Calculated properties

- Cu2MgSnTe4 in #121, temperature: 300, bands: hse06, doping: 19: Boltzmann transport at a constant relaxation time (r2SCAN's bands fitted to HSE06's, with spin-orbit coupling) Seebeck coefficient with 10¹⁹ holes per cm³ at 300 K from the bands alone 258 μV/K, conductivity mass with 10¹⁹ holes per cm³ at 300 K 0.48 mₑ, complexity factor with 10¹⁹ holes per cm³ at 300 K 1.8, peak power factor with holes at 300 K for 10 fs 5.4 μW/(cm K²), peak power factor with holes at 300 K for 10 fs along the best axis 5.7 μW/(cm K²), ratio of the best axis's peak power factor with holes at 300 K to the worst axis's at that doping 1.1
- Sb2TeSe2 in R-3m, temperature: 300, bands: hse06, doping: 19: Boltzmann transport at a constant relaxation time (r2SCAN's bands fitted to HSE06's, with spin-orbit coupling) Seebeck coefficient with 10¹⁹ holes per cm³ at 300 K from the bands alone 273 μV/K, conductivity mass with 10¹⁹ holes per cm³ at 300 K 0.32 mₑ, complexity factor with 10¹⁹ holes per cm³ at 300 K 4.0, peak power factor with holes at 300 K for 10 fs 25.5 μW/(cm K²), peak power factor with holes at 300 K for 10 fs along the best axis 27.5 μW/(cm K²), ratio of the best axis's peak power factor with holes at 300 K to the worst axis's at that doping 1.3